DFT results

r2SCAN+U+rVV10 run on KCo₂Cl₆ (C2/c, No. 15) finished: calculated energy band gap = 0.1 eV
hybrid DFT (HSE06) run on RbSrRhF₆ (Imma, No. 74) finished: calculated energy band gap = 3.4 eV
hybrid DFT (HSE06) run on Ba₅(BO₃)₃Br (C222₁, No. 20) finished: calculated energy band gap = 5.4 eV
hybrid DFT (HSE06) run on PtTeIBr (P2₁/m, No. 11) finished: calculated energy band gap = 0.4 eV
hybrid DFT (HSE06) run on LiSrSbS3 (P21/c) finished: calculated energy band gap = 2.5 eV
r2SCAN+rVV10 run on C₆H₁₄ClEuN₁₀O₇ (P-1, No. 2) finished: calculated energy band gap = 0.2 eV
hybrid DFT (HSE06) run on CaLaAuGe (F-43m, No. 216) finished: calculated energy band gap = 0.0 eV
hybrid DFT (HSE06) run on AlGeSe3 (P-31m) finished: calculated energy band gap = 2.1 eV
hybrid DFT (HSE06) run on Zr₂Pt₂GaBi (I-42d, No. 122) finished: calculated energy band gap = 1.2 eV
hybrid DFT (HSE06) run on SrLaCuGaO5 (Cm) finished: calculated energy band gap = 3.0 eV
hybrid DFT (HSE06) run on Sc5BTe4 (I4/m) finished: calculated energy band gap = 0.0 eV
DFT (r2SCAN) run on RhPt₃Cu (P2₁/m, No. 11) finished: calculated energy band gap = 0.0 eV
DFT (r2SCAN) run on Zr₃Ir₂In₃ (P-62m, No. 189) finished: calculated energy band gap = 0.0 eV
hybrid DFT (HSE06) run on MgInBr₃ (Pnma, No. 62) finished: calculated energy band gap = 2.5 eV
hybrid DFT (HSE06) run on Ac₃FeO₆ (Cmc2₁, No. 36) finished: calculated energy band gap = 4.2 eV
hybrid DFT (HSE06) run on C₁₀H₁₆Ag₂Br₄N₄ (P2₁/c, No. 14) finished: calculated energy band gap = 4.2 eV